Simulation summary

Calculations on Fe<sub>12</sub>Si<sub>2</sub>O<sub>21</sub>(OH)<sub>2</sub> (C2) with r2SCAN+U+rVV10 yield a V/N of 10.6 Å3/atom.
With r2SCAN+U, we obtain for K<sub>2</sub>Co<sub>3</sub>(P<sub>2</sub>O<sub>7</sub>)<sub>2</sub>·2H<sub>2</sub>O (P2<sub>1</sub>/c) a highest magnetic moment on any atom of 2.65 Bohr magnetons, a J<sub>s</sub> of 0.00 T and a ferromagnetic stabilization energy relative to the lowest competing magnetic order of -1 meV per magnetic atom.